First-principles data

r2SCAN predicts that an O atom (bonded to 2 In, 1 Ga and 1 Zn; 3.68 Å from the defect) at interstitial H (charge -1; as a hydroxyl; nearest metals In at 2.6 Å, Ga at 2.6 Å, Ga at 3.1 Å, In at 3.3 Å and Ga at 3.4 Å) in low-density amorphous structure of InGaZnO₄ at 5.53 grams per cubic centimetre (remark: not checked against measurements; a learned potential made the glass; metals trap two of the electrons, and in HSE06 such forms are almost never as stable as charge +1; without the cell's charged background, about 0.2 eV higher per unit of positive charge; with the core hole its sign may differ) has an initial-state contribution to the O 1s binding energy shift from the average over O atoms in the defect-free film of 0.47 eV and an initial-state O 1s core-level binding energy shift relative to the same atom in the defect-free structure of 0.18 eV.